{"formula": "Cu2Hg0.5Fe0.5SiS4", "sg": "No. 31", "case": "chemically disordered alloy", "xc": "r²SCAN", "mixing energy [meV/atom]": 3.3, "interaction parameter [eV per shared site]": 0.105, "density [g/cm³]": 4.61, "volume above Vegard's law [%]": 0.0}
{"formula": "Gd0.5Bi1.5Sn2O7", "sg": "Fd-3m", "case": "random alloy", "xc": "r²SCAN", "remark": "The cell didn't keep the structure that is given, since the atoms of one kind of site moved 0.29 Å together, so its values are those of a distorted form", "mixing energy [meV/atom]": -12.4, "interaction parameter [eV per shared site]": -0.364, "net spin moment [μB/atom]": 0.00, "density [g/cm³]": 8.16, "volume above Vegard's law [%]": 1.7}
{"formula": "Pb0.889Mg0.111Se", "sg": "No. 225", "case": "chemically disordered alloy", "xc": "r2SCAN+rVV10", "mixing energy [meV/atom]": 19.9, "interaction parameter [eV per shared site]": 0.404, "density [g/cm³]": 7.86, "volume above Vegard's law [%]": 0.7}
{"formula": "ZnGe0.125Si0.875P2", "sg": "No. 122", "case": "chemically disordered alloy", "xc": "r²SCAN", "mixing energy [meV/atom]": 0.5, "interaction parameter [eV per shared site]": 0.020, "density [g/cm³]": 3.51, "volume above Vegard's law [%]": 0.0}
{"formula": "In0.75Ga0.25N", "sg": "P63mc", "case": "random alloy", "xc": "r²SCAN", "mixing energy [meV/atom]": 31.4, "interaction parameter [eV per shared site]": 0.335, "density [g/cm³]": 6.76, "volume above Vegard's law [%]": -0.1}
{"formula": "Ga0.633B0.367N", "sg": "P63mc", "case": "random alloy", "xc": "r²SCAN", "remark": "The cell didn't keep the structure that is given, since its atoms lie 0.28 Å (rms) from their sites, so its values are those of a distorted form", "mixing energy [meV/atom]": 233.4, "interaction parameter [eV per shared site]": 2.010, "density [g/cm³]": 5.52, "volume above Vegard's law [%]": 3.0}
{"formula": "Sr0.114Ba0.886O2", "sg": "No. 139", "case": "chemically disordered alloy", "xc": "r²SCAN", "mixing energy [meV/atom]": 4.8, "interaction parameter [eV per shared site]": 0.141, "density [g/cm³]": 5.55, "volume above Vegard's law [%]": 0.4}
{"formula": "Hg0.933Ru0.067S", "sg": "No. 216", "case": "chemically disordered alloy", "xc": "r2SCAN+rVV10", "mixing energy [meV/atom]": 40.6, "interaction parameter [eV per shared site]": 1.305, "net spin moment [μB/atom]": 0.02, "density [g/cm³]": 7.48, "volume above Vegard's law [%]": 0.5}